Computed values

## restructured form of adsorbate-free C54-TiSi2(001) after adsorbing 5.1 F per nm², 1.57 nm² surface cell
r²SCAN+rVV10 results
remark: a rebuilt layer, which a real surface needn't reach; from a provisional projection
average ICOHP per intact back bond to Si or Ti prior to modification, for surface Ti subsequently coordinated by 1 added F: -1.90 eV
mean ICOHP of the unbroken Ti–Si and Ti–Ti backbonds after surface modification (surface Ti bound to 1 of the added F atoms): -1.41 eV